Formula & Space group & Functional & Remark & Formation energy referenced to the P422 phases of SrCaIn2Al2Te8 and SrCaIn2Al2Se8 [meV atom⁻¹] \\
\hline
SrCaIn2Al2TeSe7 & P1, #1 & M06-SX & doubtful: it includes the strain energy of another functional's geometry & 9.207 \\